First-principles data

1. alpha-quartz SiO2 [P3221], Ga on Si's site next to interstitial Li, charge +1, spin 1/2, about C1 symmetry, nucleus: O with 2 Si at 1.59 to 1.64 Å, 2.54 Å from the atom with the most spin: PBEsol on HSE06 geometries (remark: HSE06, which gave the structure, may spread the hole too far) isotropic ¹⁷O hyperfine coupling a -1.28 MHz, axial ¹⁷O hyperfine coupling b (A∥ = a + 2b) -12.4 MHz, quadrupole coupling eQVzz/h of ¹⁷O -4.75 MHz, net spin on the atom (in its Voronoi cell) 0.074 electrons
2. rutile SnO₂, Pd_Sn, charge -1, spin 1/2, about C2h symmetry, nucleus: O with 1 Pd at 2.04 Å and 2 Sn at 2.05 Å, 2.04 Å from the atom with the most spin, mean of 2 alike: r²SCAN on HSE06 geometries (remark: in a test radical the isotropic part was over 25% off the all-electron value) isotropic ¹⁷O hyperfine coupling a -22.3 MHz, axial ¹⁷O hyperfine coupling b (A∥ = a + 2b) -2.87 MHz
3. HfZrO4 [Pc], Rh on Hf's site, polar orthorhombic phase, Hf and Zr in alternate (001) planes, charge 0, spin 1/2, about C1 symmetry, nucleus: O with 1 Rh at 1.94 Å and 2 Zr at 2.06 to 2.21 Å, 1.94 Å from the atom with the most spin: PBEsol on HSE06 geometries isotropic ¹⁷O hyperfine coupling a -12.1 MHz, axial ¹⁷O hyperfine coupling b (A∥ = a + 2b) -13.8 MHz, quadrupole coupling eQVzz/h of ¹⁷O -6.15 MHz, net spin on the atom (in its Voronoi cell) 0.080 electrons
4. hexagonal La₂O₃ [P-3m1], C_O, charge 0, spin 1, on the O site with 6 La at a mean 2.73 Å, about C2h symmetry, nucleus: O with 4 La at 2.37 to 2.43 Å, 3.14 Å from the atom with the most spin, mean of 4 alike: PBEsol on HSE06 geometries isotropic ¹⁷O hyperfine coupling a -1.49 MHz, axial ¹⁷O hyperfine coupling b (A∥ = a + 2b) -1.68 MHz, quadrupole coupling eQVzz/h of ¹⁷O -0.55 MHz, net spin on the atom (in its Voronoi cell) 0.030 electrons
5. antiferrodistortive SrTiO₃, Ir_Ti, charge +2, spin 3/2, about C1 symmetry, nucleus: O with 1 Ir at 1.89 Å, 1 Ti at 2.13 Å and 2 Sr at 2.72 to 2.76 Å, 1.89 Å from the atom with the most spin: PBEsol on HSE06 geometries (remark: some of the distortion may be the host's own) isotropic ¹⁷O hyperfine coupling a -2.22 MHz, axial ¹⁷O hyperfine coupling b (A∥ = a + 2b) 6.06 MHz, quadrupole coupling eQVzz/h of ¹⁷O -4.50 MHz, net spin on the atom (in its Voronoi cell) 0.241 electrons
6. tetragonal HfSiO₄ [I4₁/amd], F_O-Y_Hf, charge -1, spin 1/2, about Cs symmetry, nucleus: O with 1 Si at 1.64 Å and 2 Hf at 2.12 to 2.18 Å, 2.88 Å from the atom with the most spin: PBEsol on HSE06 geometries (remark: this charge is never the stable one) isotropic ¹⁷O hyperfine coupling a -64.7 MHz, axial ¹⁷O hyperfine coupling b (A∥ = a + 2b) -7.11 MHz, quadrupole coupling eQVzz/h of ¹⁷O -2.43 MHz, net spin on the atom (in its Voronoi cell) 0.067 electrons
7. beta-Ga₂O₃ [C2/m], Be_Ga, charge +1, spin 1, on the Ga site with 4 O at a mean 1.84 Å, about C1 symmetry, nucleus: O with 1 Be at 1.73 Å and 2 Ga at 1.93 to 2.13 Å, 2.67 Å from the atom with the most spin: r²SCAN on HSE06 geometries (remark: a lower, rearranged state exists; in a test radical the isotropic part was over 25% off the all-electron value) isotropic ¹⁷O hyperfine coupling a -48.5 MHz, axial ¹⁷O hyperfine coupling b (A∥ = a + 2b) -51.5 MHz
8. monoclinic ZrO₂ [P2₁/c], Ge_Zr-Si_Zr, charge -1, spin 1/2, about C1 symmetry, nucleus: O with 1 Ge at 1.82 Å and 2 Zr at 2.11 to 2.18 Å, 1.82 Å from the atom with the most spin: r²SCAN on HSE06 geometries (remark: this charge is never the stable one; in a test radical the isotropic part was over 25% off the all-electron value) isotropic ¹⁷O hyperfine coupling a -46.5 MHz, axial ¹⁷O hyperfine coupling b (A∥ = a + 2b) -10.3 MHz
9. corundum (Al₂O₃), Ge_Al-Oᵢ, charge 0, spin 1/2, about C1 symmetry, nucleus: O with 3 Al at 1.83 to 2.03 Å and 1 Ge at 1.88 Å, 3.89 Å from the atom with the most spin: r²SCAN on HSE06 geometries (remark: this charge is never the stable one; in a test radical the isotropic part was over 25% off the all-electron value) isotropic ¹⁷O hyperfine coupling a -25.4 MHz, axial ¹⁷O hyperfine coupling b (A∥ = a + 2b) -6.72 MHz
10. monoclinic HfO₂ [P2₁/c], Os_Hf, charge +3, spin 1/2, about C1 symmetry, nucleus: O with 1 Os at 1.95 Å and 3 Hf at 2.23 to 2.37 Å, 1.95 Å from the atom with the most spin: DD-PBE0 on HSE06 geometries isotropic ¹⁷O hyperfine coupling a -3.35 MHz, axial ¹⁷O hyperfine coupling b (A∥ = a + 2b) -9.80 MHz, quadrupole coupling eQVzz/h of ¹⁷O -6.42 MHz, net spin on the atom (in its Voronoi cell) 0.047 electrons
11. zircon (ZrSiO₄), F_O-P_Si, charge -1, spin 1/2, about C1 symmetry, nucleus: O with 1 Si at 1.62 Å and 2 Zr at 2.12 to 2.33 Å, 2.33 Å from the atom with the most spin: HSE06 (remark: this charge is never the stable one) isotropic ¹⁷O hyperfine coupling a -7.61 MHz, axial ¹⁷O hyperfine coupling b (A∥ = a + 2b) -0.92 MHz, quadrupole coupling eQVzz/h of ¹⁷O -2.98 MHz, field-gradient asymmetry η 0.64, net spin on the atom (in its Voronoi cell) 0.013 electrons, net s spin on the atom (in its PAW sphere) 0.001 electrons
12. cubic Y2O3 [Ia-3], Si on Y's site next to Si on Y's site, charge +1, spin 1/2, on the Y site with 6 O at a mean 2.28 Å and the Y site with 6 O at a mean 2.28 Å, about C1 symmetry, nucleus: O with 1 Si at 1.66 Å and 3 Y at 2.56 to 2.81 Å, 2.56 Å from the atom with the most spin: PBEsol on HSE06 geometries (remark: this charge is never the stable one) isotropic ¹⁷O hyperfine coupling a -29.9 MHz, axial ¹⁷O hyperfine coupling b (A∥ = a + 2b) -0.94 MHz, quadrupole coupling eQVzz/h of ¹⁷O -3.70 MHz, net spin on the atom (in its Voronoi cell) 0.041 electrons
13. alpha-quartz GeO2 [P3121], Al on Ge's site next to N on O's site, charge +1, spin 1/2, about C1 symmetry, nucleus: O with 2 Ge at 1.72 to 1.75 Å, 3.0 Å from the atom with the most spin: DD-PBE0 on HSE06 geometries isotropic ¹⁷O hyperfine coupling a -3.83 MHz, axial ¹⁷O hyperfine coupling b (A∥ = a + 2b) -2.34 MHz, quadrupole coupling eQVzz/h of ¹⁷O -8.19 MHz, net spin on the atom (in its Voronoi cell) 0.011 electrons
14. wurtzite ZnO [P63mc], Ag on Zn's site next to interstitial H, charge +1, spin 1/2, about Cs symmetry, nucleus: O with 3 Zn at 1.94 to 2.01 Å and 1 Ag at 2.02 Å, 2.02 Å from the atom with the most spin, mean of 2 alike: HSE06 (remark: sensitive to the k-mesh) isotropic ¹⁷O hyperfine coupling a -18.0 MHz, axial ¹⁷O hyperfine coupling b (A∥ = a + 2b) -24.7 MHz, quadrupole coupling eQVzz/h of ¹⁷O -2.69 MHz, field-gradient asymmetry η 0.39, net spin on the atom (in its Voronoi cell) 0.146 electrons, net s spin on the atom (in its PAW sphere) 0.003 electrons
15. cubic MgO [Fm-3m], Na_Mg-V_Mg, charge +1, spin 2, about C2v symmetry, nucleus: O with 6 Mg at 2.06 to 2.14 Å, 5.83 Å from the atom with the most spin, mean of 2 alike: PBEsol on HSE06 geometries isotropic ¹⁷O hyperfine coupling a -0.28 MHz, axial ¹⁷O hyperfine coupling b (A∥ = a + 2b) -1.66 MHz, quadrupole coupling eQVzz/h of ¹⁷O -0.62 MHz, net spin on the atom (in its Voronoi cell) 0.043 electrons